Calculated properties

r2SCAN molecular dynamics gives the recoil ejection of GaF from the surface of GaN(10-10) with one F on each top Ga and one H on each top N (11.17 eV of recoil energy imparted along the outward normal to the entire GaF moiety, attached via 3 Ga–N bonds with its Ga lying 1.60 Å beneath the topmost atom, 0.99 nm² simulation cell, 0 K, single run) a maximum substrate atom displacement at the moment of GaF escape of 0.79 Å.
RPBE//rev-vdW-DF2 predicts that the elementary reaction HCN* → CH* + N* on Si-terminated WSi2(112) (tetragonal phase) at a preadsorbed Si coverage of 14.5 nm⁻² (simulation cell of 1.24 nm² in the surface plane) (remark: an adsorbed state may be short-lived; the surface itself rearranges; the search may have missed a lower arrangement of the layer) has an Ea from the adsorbed reactant of 0.40 eV.
rev-vdW-DF2 predicts that the reaction ScCp2Cl* → ScCp2* + Cl* on Al/Sc-terminated Al3Sc(111) precovered with 15.3 Al per nm² (simulation cell of 2.03 nm² in the surface plane) (remark: this method missed its lab check on clean surfaces' barriers; the surface itself rearranges; the layer rearranges into a higher form than its reference, and a lower one may exist; only an estimate, as no saddle converged; it binds differently on the clean surface) has a coverage-induced shift of the transition-state energy from its clean-surface value, both relative to the gas phase of 0.21 eV.
DFT-r2SCAN gives an O atom (bonded to 1 Ga and 2 Zn at 1.79 to 1.96 Å) (the higher in coupling of 2 such) in a-Ga-Zn-O (cation ratio Ga:Zn = 1:2) (defect-free, melt-quenched sample 6) (remark: such values missed their lab check; a learned potential made the glass) a ¹⁷O NMR quadrupolar coupling parameter C_Q of 5.01 MHz and a ηQ of 0.81.
ωB97M-V/SMD//B3LYP-D4 gives Si–N bond cleavage by aqueous OH⁻ in the silicon nitride cluster model Si(NH2)3-NH2 (without additional explicit water molecules, etchant 1 mol L⁻¹, associative route) (remark: this method missed its lab check; with so few waters the separated reactants lie too high, so the etchant seems too reactive) a reactant-complex free energy at 25 °C, referenced to the free reactants of 16.2 kJ mol⁻¹, a free energy of the Si–O bond-forming transition state TS1 relative to the isolated reactants at 25 °C of 54.3 kJ mol⁻¹, a Gibbs free energy change for forming the intermediate adduct from the separated reactants at 25 °C of 26.7 kJ mol⁻¹, a Gibbs free energy of TS2 (Si–N bond cleavage with H transfer) relative to the separated reactants at 25 °C of 78.5 kJ mol⁻¹ and a ΔGPC relative to isolated reactants (T = 25 °C) of -45.1 kJ mol⁻¹.
rev-vdW-DF2//r2SCAN+rVV10 predicts that the etch step (*O)2SiF2 + HCl(g) + H2O(g) → (*O)SiClF2 + *OH + H2O(g) (HCl breaking the Si-O back bond, with H2O as the proton's relay; once the site has reacted with 1 HF) on hydroxylated (101) surface of α-cristobalite SiO2 with 4.9 single silanol groups nm⁻² (lateral cell area of 1.63 nm²) (remark: not checked against measurements; a proton is already shared or passed in the adsorbed state) has an E_ads of both molecules together before reaction (negative if bound) of -0.95 eV.
LAK on r2SCAN geometries gives an In atom (bonded to 5 O; to 7 O without the defect; 2.49 Å from the defect) at an O vacancy with one H 3.4 Å away (charge -1; as H on metal; the missing O was bonded to 3 In and 1 Zn; the metals nearest to the vacant site are In at 1.7 Å, In at 2.0 Å, In at 2.4 Å, In at 2.5 Å and Zn at 3.7 Å) in a-In-Zn-O (cation ratio In:Zn = 5:1) (remark: such values missed their lab check, which had only other elements; a learned potential made the glass; the structure isn't a minimum in HSE06; it may ionize in a larger cell; metals trap two of the electrons, and in HSE06 such forms are almost never as stable as charge +1) a ¹¹⁵In quadrupolar coupling constant C_Q of -226 MHz.
rev-vdW-DF2 gives CH3OH adsorbed on Rh(211) precovered with 1.7 hfac per nm² (1.78 nm² cell, hfac: hexafluoroacetylacetonate) (remark: this method missed its lab check on clean surfaces; the layer has a lower arrangement that the search missed; the search may have missed a lower arrangement of the layer; the clean surface's cell may differ in width) a coverage-induced change in adsorption energy from the clean surface (positive if weaker) of -0.39 eV.